Computed values

the reaction CH2CH* → C2H2* + H* on Ru(0001)
functional: RPBE//rev-vdW-DF2
remark: not checked against measurements
reaction energy with each species adsorbed separately: -0.44 eV

amorphous form of InGaZnO4, O atom (bonded to 1 In, 2 Ga and 1 Zn; 2.64 Å from the defect) at an O vacancy holding two H (charge 0; as two H on metals; the missing O was bonded to 1 In, 1 Ga and 1 Zn; nearest metals Ga at 1.9 Å, Zn at 2.3 Å, In at 2.5 Å, Ga at 2.8 Å and Ga at 3.1 Å)
functional: HSE06 on r2SCAN geometries
remark: such values missed their lab check; a learned potential made the glass; includes a lasting rearrangement of the glass
¹⁷O C_Q: 2.91 MHz

amorphous SiO2 with 4.1 OH per nm², reaction O-H* + SiMe3(OMe) → O-SiMe2(OMe)* + CH4 (first ligand exchange), 1.45 nm² cell
functional: transition-state theory on r2SCAN+rVV10
remark: this method missed its lab check on barriers; a higher saddle may lie on the way; one patch of a glass that a learned potential made; the reference surface relaxed to a lower form
log10 k_ads→TS (k in s⁻¹) at 100 °C: -11.3
log10 k_ads→TS (k in s⁻¹) at 200 °C: -6.4
log10 k_ads→TS (k in s⁻¹) at 300 °C: -3.2
log10 k_ads→TS (k in s⁻¹) at 400 °C: -0.9

monoclinic gallium oxide, Cr incorporated on the Ga sublattice, charge +1, spin 1, on the Ga site with 6 O at a mean 2.00 Å, about Cs symmetry, nucleus: Ga with 4 O at 1.82 to 1.89 Å, 3.32 Å from the atom with the most spin, mean of 2 alike
functional: DD-PBE0 on HSE06 geometries
nuclear quadrupole coupling constant (NQCC) of gallium-69: 23.5 MHz
net unpaired spin inside the atomic Voronoi polyhedron: 0.003 electrons